Computed values

Compound & Space group & Method & Formation energy per atom [eV/atom] \\
\hline
gallium(III) hydride & #14 & r²SCAN+D4 & 0.16 \\
Ca$_{2}$CsF$_{6}$K & #155 & r²SCAN0 & -3.78 \\
BHN$_{2}$Ra$_{2}$ & #63 & r²SCANh & -0.92 \\
LaLiS$_{2}$ & #166 & r²SCAN+rVV10 & -2.09 \\
Nb2Co7Pt11 & P4/mmm & r²SCAN & -0.33 \\
sulvanite-type copper vanadium telluride & - & r²SCAN & -0.30 \\
CuF$_{4}$Ho & #65 & r²SCAN+rVV10 & -3.32 \\
double perovskite MgO$_{6}$Pb$_{2}$Te & #148 & HSE06 & -1.42 \\